Relaxed structures from a DFT study of SiH2Cl2 adsorbed on Si-terminated PtSi(011) (axes b < a < c) precovered with 5.1 F per nm²

They can include metastable forms and reference structures, such as a clean host or a free molecule. Learned potentials proposed many of the starting structures, and made any amorphous part.

A slab (Cl2F8H2Pt48Si49), relaxed in rev-vdW-DF2 with the first 48 atoms held:
109
Lattice="13.2958 0 0 -5.9615 11.8844 0 0 0 25" pbc="T T F"
Si 6.135 1.099 6
Si 12.101 1.52 6
Si 1.321 4.07 6
Si 7.286 4.491 6
Si -3.494 7.041 6
Si 2.472 7.462 6
Si 4.988 10.012 6
Si -2.342 10.433 6
Pt 3.877 0.831 6.859
Pt 8.06 2.352 6.859
Pt -0.938 3.802 6.859
Pt 3.245 5.323 6.859
Pt 7.544 6.773 6.859
Pt -1.569 8.294 6.859
Pt 2.729 9.744 6.859
Pt 6.912 11.265 6.859
Pt 10.164 0.376 7.21
Pt 1.167 1.826 7.21
Pt 5.35 3.347 7.21
Pt 9.648 4.797 7.21
Pt 0.535 6.318 7.21
Pt 4.834 7.768 7.21
Pt -4.279 9.289 7.21
Pt 0.019 10.739 7.21
Si 7.906 0.108 8.069
Si 10.422 2.658 8.069
Si 3.091 3.079 8.069
Si 5.607 5.629 8.069
Si -1.723 6.051 8.069
Si 0.793 8.601 8.069
Si 6.758 9.022 8.069
Si -4.021 11.572 8.069
Si 4.608 0.151 9.099
Si 7.124 2.701 9.099
Si -0.206 3.122 9.099
Si 2.31 5.672 9.099
Si 8.275 6.093 9.099
Si -2.505 8.643 9.099
Si 3.461 9.065 9.099
Si 5.977 11.615 9.099
Pt 0.567 0.984 9.958
Pt 4.866 2.433 9.958
Pt 9.049 3.955 9.958
Pt 0.051 5.405 9.958
Pt 4.234 6.926 9.958
Pt 8.533 8.376 9.958
Pt -0.58 9.897 9.958
Pt 3.719 11.347 9.958
Pt 6.936 0.469 10.272
Pt 11.174 1.955 10.271
Pt 2.125 3.435 10.266
Pt 6.365 4.926 10.271
Pt -2.691 6.411 10.271
Pt 1.546 7.897 10.265
Pt 5.792 9.38 10.271
Pt -3.265 10.868 10.272
Si 2.857 1.291 11.087
Si 8.931 1.645 11.084
Si -1.965 4.267 11.077
Si 4.122 4.613 11.07
Si 6.52 7.237 11.08
Si -0.698 7.589 11.076
Si 1.702 10.21 11.074
Si 7.788 10.558 11.078
Si -0.46 1.203 12.286
Si 5.525 1.618 12.299
Si 8.025 4.175 12.294
Si 0.699 4.588 12.282
Si 3.218 7.15 12.283
Si 9.189 7.565 12.291
Si -1.604 10.124 12.297
Si 4.377 10.534 12.286
Pt 10.495 0.956 13.073
Pt 1.53 2.384 13.059
Pt 5.678 3.929 13.073
Pt 3.004 4.869 13.149
Pt 10.016 5.356 13.073
Pt 0.867 6.896 13.056
Pt 5.207 8.325 13.073
Pt -3.946 9.874 13.078
Pt 0.39 11.29 13.081
Pt 3.57 0.428 13.192
Pt 7.83 1.889 13.179
Pt -1.25 3.387 13.167
Pt 7.237 6.36 13.171
Pt -1.801 7.835 13.17
Pt 2.425 9.324 13.154
Pt 6.679 10.802 13.166
Si 1.291 0.149 14.105
Si 3.768 2.736 14.098
Si 9.786 3.117 14.108
Si -1.028 5.685 14.101
Si 4.965 6.086 14.101
Si 7.454 8.656 14.108
Si 0.166 9.043 14.101
Si 2.645 11.616 14.104
F 1.009 0.296 15.677
F 3.914 2.672 15.695
F 9.541 3.257 15.687
F -0.786 5.517 15.678
F 4.698 6.213 15.678
F 7.687 8.489 15.687
F -0.031 9.111 15.69
F 2.912 11.407 15.672
Cl -1.72 11.546 16.831
Cl 6.813 1.865 16.939
Si 5.291 0.985 18.013
H 4.366 2.042 18.477
H 5.903 0.21 19.116

A slab (Cl2F8H2Pt48Si49), relaxed in rev-vdW-DF2 with the first 48 atoms held:
109
Lattice="13.2958 0 0 -5.9615 11.8844 0 0 0 25" pbc="T T F"
Si 6.135 1.099 6
Si 12.101 1.52 6
Si 1.321 4.07 6
Si 7.286 4.491 6
Si -3.494 7.041 6
Si 2.472 7.462 6
Si 4.988 10.012 6
Si -2.342 10.433 6
Pt 3.877 0.831 6.859
Pt 8.06 2.352 6.859
Pt -0.938 3.802 6.859
Pt 3.245 5.323 6.859
Pt 7.544 6.773 6.859
Pt -1.569 8.294 6.859
Pt 2.729 9.744 6.859
Pt 6.912 11.265 6.859
Pt 10.164 0.376 7.21
Pt 1.167 1.826 7.21
Pt 5.35 3.347 7.21
Pt 9.648 4.797 7.21
Pt 0.535 6.318 7.21
Pt 4.834 7.768 7.21
Pt -4.279 9.289 7.21
Pt 0.019 10.739 7.21
Si 7.906 0.108 8.069
Si 10.422 2.658 8.069
Si 3.091 3.079 8.069
Si 5.607 5.629 8.069
Si -1.723 6.051 8.069
Si 0.793 8.601 8.069
Si 6.758 9.022 8.069
Si -4.021 11.572 8.069
Si 4.608 0.151 9.099
Si 7.124 2.701 9.099
Si -0.206 3.122 9.099
Si 2.31 5.672 9.099
Si 8.275 6.093 9.099
Si -2.505 8.643 9.099
Si 3.461 9.065 9.099
Si 5.977 11.615 9.099
Pt 0.567 0.984 9.958
Pt 4.866 2.433 9.958
Pt 9.049 3.955 9.958
Pt 0.051 5.405 9.958
Pt 4.234 6.926 9.958
Pt 8.533 8.376 9.958
Pt -0.58 9.897 9.958
Pt 3.719 11.347 9.958
Pt 6.937 0.47 10.271
Pt 11.176 1.956 10.271
Pt 2.125 3.437 10.271
Pt 6.363 4.925 10.27
Pt -2.691 6.411 10.272
Pt 1.544 7.896 10.266
Pt 5.792 9.38 10.265
Pt -3.265 10.867 10.272
Si 2.854 1.293 11.084
Si 8.934 1.645 11.08
Si -1.963 4.267 11.078
Si 4.121 4.614 11.077
Si 6.523 7.236 11.076
Si -0.701 7.589 11.086
Si 1.702 10.21 11.07
Si 7.79 10.556 11.074
Si -0.455 1.208 12.287
Si 5.522 1.618 12.294
Si 8.03 4.178 12.291
Si 0.707 4.584 12.286
Si 3.214 7.139 12.282
Si 9.195 7.562 12.296
Si -1.605 10.121 12.299
Si 4.375 10.539 12.283
Pt 10.495 0.959 13.074
Pt 1.537 2.382 13.074
Pt 5.684 3.927 13.072
Pt 10.021 5.357 13.078
Pt 0.871 6.894 13.059
Pt 5.201 8.324 13.056
Pt 2.432 9.325 13.149
Pt -3.953 9.868 13.081
Pt 0.393 11.293 13.073
Pt 3.567 0.418 13.18
Pt 7.828 1.892 13.171
Pt -1.248 3.386 13.167
Pt 3.014 4.859 13.166
Pt 7.238 6.36 13.169
Pt -1.792 7.84 13.192
Pt 6.674 10.805 13.155
Si 1.29 0.145 14.105
Si 3.787 2.718 14.107
Si 9.783 3.116 14.109
Si -1.02 5.678 14.106
Si 4.969 6.087 14.101
Si 7.435 8.659 14.101
Si 0.183 9.051 14.097
Si 2.64 11.624 14.101
F 0.987 0.287 15.674
F 4.021 2.566 15.687
F 9.529 3.25 15.687
F -0.765 5.495 15.679
F 4.71 6.228 15.678
F 7.584 8.511 15.689
F 0.063 9.153 15.694
F 2.873 11.442 15.678
Cl -2.781 8.157 16.838
Cl -1.914 11.429 16.935
Si -2.034 9.678 18.013
H -0.676 9.306 18.466
H -2.988 9.893 19.125

A slab (Cl2F8H2Pt48Si49), relaxed in rev-vdW-DF2 with the first 48 atoms held:
109
Lattice="13.2958 0 0 -5.9615 11.8844 0 0 0 25" pbc="T T F"
Si 6.135 1.099 6
Si 12.101 1.52 6
Si 1.321 4.07 6
Si 7.286 4.491 6
Si -3.494 7.041 6
Si 2.472 7.462 6
Si 4.988 10.012 6
Si -2.342 10.433 6
Pt 3.877 0.831 6.859
Pt 8.06 2.352 6.859
Pt -0.938 3.802 6.859
Pt 3.245 5.323 6.859
Pt 7.544 6.773 6.859
Pt -1.569 8.294 6.859
Pt 2.729 9.744 6.859
Pt 6.912 11.265 6.859
Pt 10.164 0.376 7.21
Pt 1.167 1.826 7.21
Pt 5.35 3.347 7.21
Pt 9.648 4.797 7.21
Pt 0.535 6.318 7.21
Pt 4.834 7.768 7.21
Pt -4.279 9.289 7.21
Pt 0.019 10.739 7.21
Si 7.906 0.108 8.069
Si 10.422 2.658 8.069
Si 3.091 3.079 8.069
Si 5.607 5.629 8.069
Si -1.723 6.051 8.069
Si 0.793 8.601 8.069
Si 6.758 9.022 8.069
Si -4.021 11.572 8.069
Si 4.608 0.151 9.099
Si 7.124 2.701 9.099
Si -0.206 3.122 9.099
Si 2.31 5.672 9.099
Si 8.275 6.093 9.099
Si -2.505 8.643 9.099
Si 3.461 9.065 9.099
Si 5.977 11.615 9.099
Pt 0.567 0.984 9.958
Pt 4.866 2.433 9.958
Pt 9.049 3.955 9.958
Pt 0.051 5.405 9.958
Pt 4.234 6.926 9.958
Pt 8.533 8.376 9.958
Pt -0.58 9.897 9.958
Pt 3.719 11.347 9.958
Pt 6.937 0.469 10.272
Pt 11.176 1.956 10.272
Pt 2.126 3.435 10.271
Pt 6.364 4.926 10.268
Pt -2.691 6.41 10.271
Pt 1.546 7.897 10.266
Pt 5.791 9.381 10.268
Pt -3.266 10.868 10.27
Si 2.856 1.291 11.09
Si 8.934 1.644 11.08
Si -1.963 4.267 11.08
Si 4.121 4.614 11.074
Si 6.52 7.237 11.075
Si -0.698 7.589 11.079
Si 1.702 10.21 11.075
Si 7.787 10.558 11.075
Si -0.458 1.208 12.288
Si 5.522 1.619 12.296
Si 8.029 4.175 12.29
Si 0.703 4.586 12.286
Si 3.215 7.146 12.283
Si 9.19 7.564 12.29
Si -1.606 10.125 12.296
Si 4.374 10.538 12.287
Pt 10.494 0.959 13.075
Pt 1.535 2.384 13.073
Pt 5.682 3.932 13.064
Pt 10.017 5.357 13.075
Pt 0.869 6.895 13.057
Pt 5.203 8.325 13.067
Pt -3.951 9.873 13.074
Pt 0.39 11.292 13.078
Pt 3.568 0.425 13.193
Pt 7.827 1.89 13.171
Pt -1.249 3.39 13.172
Pt 3.009 4.865 13.16
Pt 7.236 6.359 13.164
Pt -1.801 7.838 13.175
Pt 2.428 9.327 13.158
Pt 6.675 10.803 13.161
Si 1.286 0.149 14.105
Si 3.784 2.731 14.106
Si 9.781 3.117 14.11
Si -1.028 5.687 14.105
Si 4.968 6.087 14.101
Si 7.447 8.655 14.099
Si 0.17 9.045 14.094
Si 2.639 11.626 14.107
F 0.983 0.284 15.673
F 4.022 2.62 15.687
F 9.523 3.253 15.687
F -0.793 5.533 15.684
F 4.711 6.219 15.677
F 7.671 8.478 15.677
F -0.012 9.114 15.691
F 2.874 11.447 15.683
H -2.826 8.933 16.164
Cl -1.824 11.574 16.772
Si -2.51 9.723 17.383
H -1.479 9.099 18.241
Cl -4.231 9.966 18.467

A slab (Cl2F8H2Pt48Si49), relaxed in rev-vdW-DF2 with the first 48 atoms held:
109
Lattice="13.2958 0 0 -5.9615 11.8844 0 0 0 25" pbc="T T F"
Si 6.135 1.099 6
Si 12.101 1.52 6
Si 1.321 4.07 6
Si 7.286 4.491 6
Si -3.494 7.041 6
Si 2.472 7.462 6
Si 4.988 10.012 6
Si -2.342 10.433 6
Pt 3.877 0.831 6.859
Pt 8.06 2.352 6.859
Pt -0.938 3.802 6.859
Pt 3.245 5.323 6.859
Pt 7.544 6.773 6.859
Pt -1.569 8.294 6.859
Pt 2.729 9.744 6.859
Pt 6.912 11.265 6.859
Pt 10.164 0.376 7.21
Pt 1.167 1.826 7.21
Pt 5.35 3.347 7.21
Pt 9.648 4.797 7.21
Pt 0.535 6.318 7.21
Pt 4.834 7.768 7.21
Pt -4.279 9.289 7.21
Pt 0.019 10.739 7.21
Si 7.906 0.108 8.069
Si 10.422 2.658 8.069
Si 3.091 3.079 8.069
Si 5.607 5.629 8.069
Si -1.723 6.051 8.069
Si 0.793 8.601 8.069
Si 6.758 9.022 8.069
Si -4.021 11.572 8.069
Si 4.608 0.151 9.099
Si 7.124 2.701 9.099
Si -0.206 3.122 9.099
Si 2.31 5.672 9.099
Si 8.275 6.093 9.099
Si -2.505 8.643 9.099
Si 3.461 9.065 9.099
Si 5.977 11.615 9.099
Pt 0.567 0.984 9.958
Pt 4.866 2.433 9.958
Pt 9.049 3.955 9.958
Pt 0.051 5.405 9.958
Pt 4.234 6.926 9.958
Pt 8.533 8.376 9.958
Pt -0.58 9.897 9.958
Pt 3.719 11.347 9.958
Pt 6.939 0.467 10.265
Pt 11.178 1.954 10.273
Pt 2.122 3.44 10.271
Pt 6.362 4.927 10.27
Pt -2.689 6.409 10.27
Pt 1.548 7.897 10.271
Pt 5.791 9.382 10.273
Pt -3.268 10.868 10.266
Si 2.849 1.296 11.074
Si 8.937 1.641 11.077
Si -1.962 4.265 11.08
Si 4.119 4.616 11.078
Si 6.517 7.238 11.08
Si -0.693 7.585 11.079
Si 1.708 10.207 11.077
Si 7.784 10.56 11.081
Si -0.461 1.202 12.296
Si 5.519 1.623 12.284
Si 8.027 4.179 12.287
Si 0.705 4.588 12.291
Si 3.213 7.147 12.292
Si 9.19 7.558 12.287
Si -1.603 10.111 12.284
Si 4.376 10.53 12.298
Pt 10.487 0.95 13.086
Pt 1.534 2.378 13.074
Pt 5.68 3.928 13.071
Pt 10.019 5.353 13.071
Pt 0.867 6.895 13.076
Pt 5.204 8.321 13.08
Pt -3.944 9.869 13.057
Pt 0.384 11.296 13.055
Pt 3.571 0.413 13.158
Pt 7.821 1.894 13.158
Pt -1.249 3.384 13.171
Pt 3.011 4.86 13.167
Pt 7.234 6.357 13.168
Pt -1.8 7.828 13.168
Pt 2.419 9.329 13.171
Pt 6.683 10.802 13.18
Si 1.312 0.138 14.102
Si 3.784 2.71 14.102
Si 9.776 3.117 14.104
Si -1.029 5.681 14.109
Si 4.968 6.08 14.107
Si 7.465 8.65 14.103
Si 0.152 9.057 14.103
Si 2.614 11.63 14.105
F 1.127 0.247 15.692
F 4.02 2.536 15.678
F 9.508 3.262 15.679
F -0.797 5.512 15.687
F 4.708 6.201 15.685
F 7.759 8.47 15.67
F -0.108 9.201 15.679
F 2.739 11.495 15.694
Cl 11.454 0.767 17.009
Cl 4.795 9.345 16.971
H 7.289 10.532 17.815
Si 5.845 10.84 17.923
H 5.358 10.926 19.319

A slab (Cl2F8H2Pt48Si49), relaxed in rev-vdW-DF2 with the first 48 atoms held:
109
Lattice="13.2958 0 0 -5.9615 11.8844 0 0 0 25" pbc="T T F"
Si 6.135 1.099 6
Si 12.101 1.52 6
Si 1.321 4.07 6
Si 7.286 4.491 6
Si -3.494 7.041 6
Si 2.472 7.462 6
Si 4.988 10.012 6
Si -2.342 10.433 6
Pt 3.877 0.831 6.859
Pt 8.06 2.352 6.859
Pt -0.938 3.802 6.859
Pt 3.245 5.323 6.859
Pt 7.544 6.773 6.859
Pt -1.569 8.294 6.859
Pt 2.729 9.744 6.859
Pt 6.912 11.265 6.859
Pt 10.164 0.376 7.21
Pt 1.167 1.826 7.21
Pt 5.35 3.347 7.21
Pt 9.648 4.797 7.21
Pt 0.535 6.318 7.21
Pt 4.834 7.768 7.21
Pt -4.279 9.289 7.21
Pt 0.019 10.739 7.21
Si 7.906 0.108 8.069
Si 10.422 2.658 8.069
Si 3.091 3.079 8.069
Si 5.607 5.629 8.069
Si -1.723 6.051 8.069
Si 0.793 8.601 8.069
Si 6.758 9.022 8.069
Si -4.021 11.572 8.069
Si 4.608 0.151 9.099
Si 7.124 2.701 9.099
Si -0.206 3.122 9.099
Si 2.31 5.672 9.099
Si 8.275 6.093 9.099
Si -2.505 8.643 9.099
Si 3.461 9.065 9.099
Si 5.977 11.615 9.099
Pt 0.567 0.984 9.958
Pt 4.866 2.433 9.958
Pt 9.049 3.955 9.958
Pt 0.051 5.405 9.958
Pt 4.234 6.926 9.958
Pt 8.533 8.376 9.958
Pt -0.58 9.897 9.958
Pt 3.719 11.347 9.958
Pt 6.939 0.466 10.268
Pt 11.178 1.954 10.27
Pt 2.124 3.44 10.27
Pt 6.361 4.925 10.268
Pt -2.69 6.41 10.271
Pt 1.549 7.897 10.272
Pt 5.791 9.382 10.271
Pt -3.27 10.868 10.27
Si 2.851 1.295 11.075
Si 8.935 1.643 11.073
Si -1.961 4.266 11.077
Si 4.119 4.616 11.079
Si 6.518 7.238 11.075
Si -0.693 7.586 11.079
Si 1.707 10.207 11.08
Si 7.784 10.559 11.087
Si -0.454 1.203 12.295
Si 5.519 1.621 12.286
Si 8.027 4.176 12.284
Si 0.708 4.591 12.291
Si 3.214 7.15 12.292
Si 9.192 7.56 12.286
Si -1.601 10.114 12.287
Si 4.381 10.53 12.296
Pt 10.494 0.955 13.07
Pt 1.539 2.384 13.069
Pt 5.68 3.927 13.07
Pt 10.019 5.353 13.071
Pt 0.869 6.898 13.076
Pt 5.209 8.323 13.075
Pt -3.943 9.868 13.07
Pt 0.388 11.296 13.065
Pt 3.572 0.414 13.162
Pt 7.823 1.892 13.159
Pt -1.247 3.386 13.168
Pt 3.014 4.864 13.17
Pt 7.236 6.353 13.158
Pt -1.799 7.83 13.17
Pt 2.423 9.331 13.175
Pt 6.688 10.804 13.188
Si 1.315 0.145 14.105
Si 3.785 2.712 14.104
Si 9.775 3.118 14.096
Si -1.028 5.682 14.107
Si 4.971 6.085 14.106
Si 7.466 8.642 14.103
Si 0.155 9.057 14.107
Si 2.63 11.631 14.099
F 1.097 0.297 15.686
F 4.02 2.54 15.681
F 9.514 3.247 15.676
F -0.797 5.505 15.684
F 4.722 6.218 15.684
F 7.742 8.418 15.665
F -0.104 9.198 15.682
F 2.825 11.508 15.687
H 11.728 1.471 16.162
Cl 5.734 10.581 16.936
Si 11.533 0.698 17.414
H 10.21 0.924 18.038
Cl -0.295 1.223 18.744
